DFT results

| Crystal | Space group | Case | Theory | Remark | Result |
|---|---|---|---|---|---|
| AlB2 | #191 | (11-20) slab, film thickness 6.0 Å | r²SCAN | - | nearest-neighbor distance averaged over all atoms 1.900 Å; film thickness measured between the outermost atomic centers 4.875 Å; shortest interatomic distance 1.657 Å |
| GaNi4Zr2Sb | #164 | (10-10) slab, film thickness 3.6 Å | r²SCAN | - | nearest-neighbor distance averaged over all atoms 2.400 Å; film thickness measured between the outermost atomic centers 2.419 Å; shortest interatomic distance 2.358 Å |
| Ga2MnO4 | #12 | (010) slab, film thickness 4.5 Å | HSE06 | not the ground state | nearest-neighbor distance averaged over all atoms 1.847 Å; film thickness measured between the outermost atomic centers 3.231 Å; shortest interatomic distance 1.755 Å |
| β-Mg2Si | - | (111) slab, film thickness 7.3 Å | r²SCAN | - | nearest-neighbor distance averaged over all atoms 2.700 Å; film thickness measured between the outermost atomic centers 5.095 Å; shortest interatomic distance 2.667 Å |
| Pd2LaSrAs2 | #164 | (11-20) slab, film thickness 8.6 Å | r²SCAN | - | nearest-neighbor distance averaged over all atoms 2.682 Å; film thickness measured between the outermost atomic centers 6.656 Å; shortest interatomic distance 2.460 Å |
| Cu5AgPt4 | #123 | (101) slab, film thickness 10.8 Å | r²SCAN | - | nearest-neighbor distance averaged over all atoms 2.557 Å; film thickness measured between the outermost atomic centers 10.20 Å; shortest interatomic distance 2.477 Å |
| Al12Cr | #204 | (001) slab, film thickness 7.5 Å | r²SCAN | - | nearest-neighbor distance averaged over all atoms 2.655 Å; film thickness measured between the outermost atomic centers 6.318 Å; shortest interatomic distance 2.632 Å |
| Zn3Ni2Pd2 | #166 | (10-11) slab, film thickness 10.5 Å | r²SCAN | - | nearest-neighbor distance averaged over all atoms 2.429 Å; film thickness measured between the outermost atomic centers 9.872 Å; shortest interatomic distance 2.314 Å |
| Mg2SSe | #59 | (100) slab, film thickness 7.5 Å | r²SCAN | - | nearest-neighbor distance averaged over all atoms 2.466 Å; film thickness measured between the outermost atomic centers 6.049 Å; shortest interatomic distance 2.418 Å |
| high-pressure UO3 | - | (100) slab, film thickness 13.0 Å | HSE06 | - | nearest-neighbor distance averaged over all atoms 1.881 Å; film thickness measured between the outermost atomic centers 12.89 Å; shortest interatomic distance 1.749 Å |
| Al2CuNi3Hf2 | #156 | (11-20) slab, film thickness 10.2 Å | r²SCAN | - | nearest-neighbor distance averaged over all atoms 2.464 Å; film thickness measured between the outermost atomic centers 8.305 Å; shortest interatomic distance 2.357 Å |
| Y3NiCu2Al3 | P-62m | (10-10) surface, 6.0 Å film | r²SCAN | - | nearest-neighbor distance averaged over all atoms 2.616 Å; film thickness measured between the outermost atomic centers 4.669 Å; shortest interatomic distance 2.504 Å |
| WSiC2 | #160 | (11-20) slab, film thickness 9.3 Å | r²SCAN | - | nearest-neighbor distance averaged over all atoms 1.896 Å; film thickness measured between the outermost atomic centers 8.063 Å; shortest interatomic distance 1.794 Å |
| Nb2AuC | R3m | (11-20) surface, 4.7 Å film | r²SCAN | - | nearest-neighbor distance averaged over all atoms 2.286 Å; film thickness measured between the outermost atomic centers 3.415 Å; shortest interatomic distance 2.100 Å |
| NiRhMg4 | #123 | (110) slab, film thickness 6.6 Å | r²SCAN | - | nearest-neighbor distance averaged over all atoms 2.592 Å; film thickness measured between the outermost atomic centers 4.587 Å; shortest interatomic distance 2.454 Å |
| Al2RhRu2Nb | #99 | (110) slab, film thickness 6.5 Å | r²SCAN | - | nearest-neighbor distance averaged over all atoms 2.570 Å; film thickness measured between the outermost atomic centers 4.609 Å; shortest interatomic distance 2.521 Å |
| BaSn2O3 | C2/c | (110) surface, 10.0 Å film | HSE06 | - | nearest-neighbor distance averaged over all atoms 2.134 Å; film thickness measured between the outermost atomic centers 9.160 Å; shortest interatomic distance 1.956 Å |
| Sr2Zn6Ga3 | - | (10-10) film, about 13 Å thick (on the ordered crystal's own axes), with In for the outermost Ga | GGA-PBEsol | - | nearest-neighbor distance averaged over all atoms 2.672 Å; z_max − z_min of the atomic positions 12.51 Å; nearest-neighbor distance between a substituted site and the rest of the film 2.781 Å |
| Sr2OTe | Cmcm | (010) surface, 14.6 Å film | HSE06 | - | nearest-neighbor distance averaged over all atoms 2.622 Å; film thickness measured between the outermost atomic centers 12.41 Å; shortest interatomic distance 2.323 Å |
| CoPdGe2Si2 | R3m | (11-20) surface, 4.0 Å film | r²SCAN | - | nearest-neighbor distance averaged over all atoms 2.353 Å; film thickness measured between the outermost atomic centers 2.196 Å; shortest interatomic distance 2.243 Å |
| In3CuAgAu | #12 | (110) slab, film thickness 14.1 Å | r²SCAN | - | nearest-neighbor distance averaged over all atoms 2.684 Å; film thickness measured between the outermost atomic centers 12.73 Å; shortest interatomic distance 2.484 Å |
| Rh4Ir5 | #139 | (001) slab, film thickness 7.6 Å | r²SCAN | - | nearest-neighbor distance averaged over all atoms 2.633 Å; film thickness measured between the outermost atomic centers 5.629 Å; shortest interatomic distance 2.619 Å |
| AlMn2Si | #139 | (100) slab, film thickness 7.5 Å | r²SCAN | - | nearest-neighbor distance averaged over all atoms 2.542 Å; film thickness measured between the outermost atomic centers 6.042 Å; shortest interatomic distance 2.518 Å |
| InRh2U2 | #127 | (100) slab, film thickness 7.5 Å | GGA-PBEsol | - | nearest-neighbor distance averaged over all atoms 2.725 Å; film thickness measured between the outermost atomic centers 5.986 Å; shortest interatomic distance 2.655 Å |